compound; symmetry; case; theory; donor depth below Ec [eV]; defect acceptor level above the valence band edge [eV]; trap depth of the deepest defect level, relative to the nearest band edge [eV]; peak emission energy Eem of the defect [eV]; defect capture barrier Eb (classical) [eV]
Ag₂HgGeSe₂S₂; C2; substitutional arsenic impurity at the sulfur site; r2SCAN+rVV10, against HSE06's band edges; 0.66; 0.77; 0.43; 0.53; 0.28